At the GFN1-xTB (tight binding) level, a sheet of TiSe2 shows a DOS within ~0.4 eV of E_F of 0.929 states/eV per atom.
At the PBE level, a Bi-on-Sn substitution (Bi_Sn) in Ge₂Sn in P3̄m1 (1 in 8) shows a substitution energy E_sub of 0.50 eV.
In experiments on bulk TiSi2 (face-centred orthorhombic, Fddd), the band gap is 0 eV (a metal, no gap). At the PBEsol level, the C54 titanium disilicide(001) surface (8.6 Å film) shows a theoretical bandgap of 0.00 eV.
At the PBEsol level, the Cd₅S₃SeTe(112̄0) surface in R3m (6.4 Å film) shows a conduction band minimum below the vacuum level of 4.07 eV.
According to PBEsol, the AlN₂Sc(110) surface in P4/mmm (6.4 Å film) has an average nearest-neighbor distance ⟨d_NN⟩ of 2.066 Å, a separation of the film's two opposite outermost atomic planes of 4.381 Å and a minimum distance between any two atoms of 1.958 Å.
At the PET-OMat-S+D3(BJ) (machine-learned potential) level, Mo₂S₃Te in Cm shows a mean atomic volume of 19.2 Å³ per atom.
According to r2SCAN, a film, in (101̄0) orientation, of gallium(III) nitride (about 14 Å thick, with Al for the outermost Ga) has a conduction band minimum below the vacuum level of 3.43 eV.
At the PBE level, the GeSiSn(010) surface in Cm (4.2 Å film, hydrogen-capped) shows a conduction band minimum below the vacuum level of 3.15 eV.
At the PBEsol level, the HgSeTeZn(112̄0) surface in R3m (6.5 Å film) shows a theoretical bandgap of 1.03 eV.
According to WC, an O-on-N substitution (O_N) (site 4 of 4) in N₄Ta₃W₃ in P4mm (25% O) has a DOS within ~0.4 eV of E_F of 0.336 states/eV per atom.
According to PBE, Sn2Ge3SeTe4 in Cm (remark: doubtful: the gap is so narrow that the bands may be inverted) has a m_e* of 0.17 m_0.
At the r2SCAN level, a Ga-on-Ni substitution (Ga_Ni) (site 3 of 3) in Ni₃Pd₃Rb₄S₈ in C2 (1 in 6) shows a unit cell dimension a of 5.861 Å, a b lattice parameter of 27.51 Å, a cell parameter along the c axis of 6.094 Å, an average of the 4 shortest interatomic distances from the doping site of 2.339 Å and a relative change in volume per atom of 1.623 %.
At the HSE06@PBE level, Cd₃SSeTe in Cm shows a theoretical minimum direct band gap of 1.277 eV.
At the PBEsol level, a neutral missing Si atom (v_Si) in O₆Sc₂SiZn in P2₁/c (40-atom cell) shows an average outward relaxation of the first-neighbor shell around the defect of 0.171 Å and a maximum host-atom displacement Δr_max of 0.277 Å.
According to revPBE+D3(BJ), the MgO₂Zn(010) surface in Pmc2₁ (5.7 Å film) has an ionization energy of 5.96 eV.
At the PET-OMAD-S (machine-learned potential) level, ZrTaC2 in P4/mmm shows a mean atomic volume of 11.7 Å³ per atom.
At the PBE level, the (11-20) surface of InGaPAs in R3m (8.3 Å film) shows a conduction band minimum below the vacuum level of 3.92 eV.
Experimentally, AlN (P63mc) has an ionisation energy of 9.5 eV (air-exposed epitaxial film, unchanged after sputter and anneal, synchrotron ARUPS). At the HSE06@PBE level, the aluminium nitride(110) surface in F4̄3m (7.7 Å film) shows an ionization energy of 6.42 eV.
According to PET-OMat-S (machine-learned potential), MnSnAs2O8 in C2/m has a Hill-averaged shear modulus G_H of 42.05 GPa and an E_VRH of 104.5 GPa.
At the r2SCAN level, the MgSe₂Zn(110) surface in P4/mmm (8.2 Å film) (remark: doubtful: the k-mesh, or the interpolation on it, may be too coarse) shows an E_vac − E_F of 5.21 eV.
At the r²SCAN+D4 level, the thorium hexaboride(311) surface in Pm3̄m (6.2 Å film) shows a DOS within ~0.2 eV of E_F of 0.280 states/eV per atom.
According to PBE, the HfSi₄Ti(110) surface in F222 (4.3 Å film) has an E_vac − E_F of 3.61 eV.
According to r²SCAN+rVV10, SSe₃TaW in Pm (remark: doubtful: it includes the strain energy of another functional's geometry) has a heat of formation of -0.83 eV atom⁻¹.
At the optB88-vdW level, the AsCdPSn(112̄0) surface in R3m (8.5 Å film) shows an ionization energy of 5.04 eV.